Q: What does HISS give for the (100) surface of NaAlSe2 (I4/mcm) (15.1 Å film) (remark: doubtful: it includes the strain energy of another functional's geometry)?
A: The surface energy is 0.17 J/m².

Task: estimate the r²SCAN result for a neutral copper vacancy defect ($\mathrm{v_{Cu}}$) (site 2 of 4) in Pt$_{5}$Cu$_{4}$ intermetallic (P1) (36-atom cell).
Answer: mean outward shift of the defect site's first shell of neighbours -0.018 Å and largest shift of a host atom 0.041 Å

Task: estimate the r²SCAN result for Sc8AsPS4 (Amm2).
Answer: mean distance from P to its 6 nearest neighbours 2.724 Å

Q: What does SCAN+rVV10 give for K2TlPO4 (Imm2) (remark: doubtful: it includes the strain energy of another functional's geometry)?
A: The formation energy is -2.21 eV per atom.

Q: What does r²SCAN give for AsCdSbSn(0 1 0) surface (Cc) (13.4 Å film)?
A: The surface energy is 0.49 J/m².

Q: What does HSE give for the (1 0 0) surface plane of MgNiP (magnesium nickel phosphide) (P4/nmm) (11.3 Å film)?
A: The density of states within about 0.2 eV of the Fermi level is 0.393 states/eV per atom.

Task: estimate the r²SCAN+SOC result for the (10-10) surface plane of HfNb$_{2}$C$_{3}$ (hafnium niobium carbide) (P-3m1) (5.5 Å film).
Answer: calculated band gap 0.00 eV

Task: estimate the r²SCAN+SOC result for AuClCsF$_{2}$ (C2/m) (remark: doubtful).
Answer: hole mass (harmonic mean over directions) 4.050 m_e

Q: What does r²SCAN give for a neutral La vacancy (site 1 of 2) in SrLa2HfO6 (R3) (40-atom cell)?
A: The net spin moment of the cell is 3 μB and the largest spin moment on one atom is 0.549 μB.

Q: What does optPBE-vdW give for ordered Sr$_{3.5}$Ca$_{0.5}$NiS$_{6}$ (R32) (remark: doubtful: it includes the strain energy of another functional's geometry)?
A: The formation energy is -1.71 eV per atom.

Task: estimate the r²SCAN result for Ta2WMo2Si3 (C2/c).
Answer: density of states within about 0.4 eV of the Fermi level 0.463 states/eV per atom

Task: estimate the BEEF-vdW result for a neutral gold vacancy defect ($\mathrm{v_{Au}}$) in Mg$_{4}$RhAu$_{2}$Ag intermetallic (R-3m) (32-atom cell).
Answer: density of states within about 0.4 eV of the Fermi level 0.348 states/eV per atom

Task: estimate the r²SCAN+rVV10 result for a 2D sheet of PtSSe$_{3}$Sn (Cm) (1 layer).
Answer: calculated band gap 1.13 eV

Task: estimate the HSE result for the (001) surface of Ti3Ni (Cmcm) (8.2 Å film).
Answer: density of states within about 0.2 eV of the Fermi level 0.898 states/eV per atom

Task: estimate the r²SCAN+D3(BJ) result for a substitutional antimony impurity at the selenium site ($\mathrm{Sb_{Se}}$) (site 2 of 8) in Hf$_{2}$ZrSnSe$_{8}$ (hafnium zirconium tin selenide) (P3m1) (1 in 24) (remark: doubtful).
Answer: substitution energy 2.72 eV

Q: What does GGA-PBEsol give for the (1 0 0) surface plane of Pt$_{4}$PdCu$_{4}$ intermetallic (I4/mmm) (8.0 Å film)?
A: The density of states within about 0.2 eV of the Fermi level is 0.928 states/eV per atom.

Task: estimate the HSE result for As$_{2}$Au$_{3}$Ba$_{6}$Sb (Immm).
Answer: density 7.073 g/cm³, mean distance to the nearest neighbour 3.465 Å, lattice constant a 5.713 Å, lattice constant b 8.092 Å, lattice constant c 17.13 Å and mean distance from Sb to its 8 nearest neighbours 3.571 Å

Task: estimate the MACE-MPA-0 (machine-learned potential) result for GdPd$_{2}$Si (gadolinium palladium silicide) (Pnma).
Answer: volume 18.1 Å³ per atom

Q: What does HSE06+D3 give for a 2D sheet of ordered W$_{0.5}$Mo$_{0.5}$SeTe (C2/m) (1 layer)?
A: The calculated smallest direct gap is 1.861 eV.

Task: estimate the HSE result for the (11-20) surface plane of Cs$_{4}$HgP$_{2}$ (cesium mercury phosphide) (R-3m) (9.2 Å film).
Answer: calculated band gap 0.81 eV

Task: estimate the r²SCAN result for a substitutional scandium impurity at the titanium site ($\mathrm{Sc_{Ti}}$) in L12 Pt$_{3}$Ti (1 in 8) (remark: doubtful).
Answer: density of states within about 0.4 eV of the Fermi level 0.479 states/eV per atom

Q: What does WC give for the (311) surface of L12 AuCu3 (Pm-3m) (6.7 Å film) (remark: doubtful: it includes the strain energy of another functional's geometry)?
A: The surface energy is 1.64 J/m².

Q: What does PBEsol+DMFT give for a neutral chlorine vacancy defect ($\mathrm{v_{Cl}}$) in Rb$_{2}$MnHgCl$_{6}$ (rubidium manganese mercury chloride) (R-3) (30-atom cell) (remark: not the ground state)?
A: The largest lasting moment of a d shell in the paramagnet is 4.828 μB and the largest instantaneous moment of a d shell is 4.846 μB.

Q: What does r²SCAN+SOC give for FLa$_{2}$NSe(1 1 0) surface (C2/m) (11.4 Å film)?
A: The calculated smallest direct gap is 2.412 eV.